Computed values

Crystal  Symmetry  Case  Functional  Electron affinity [eV]
Mg3STe2  P3m1, no. 156  (11-20) surface plane, 6.5 Å thick film  PBEsol  3.31
GaAlCu2O4  P-3m1, no. 164  (11-20) surface plane, 4.4 Å thick film  PBE+D3(BJ)  3.91
HgCdTe2  R3m, no. 160  (11-20) surface plane, 4.7 Å thick film  PBEsol  3.61
half-Heusler PtTiGe  F-43m, no. 216  (110) surface plane, 10.5 Å thick film  PBEsol  4.22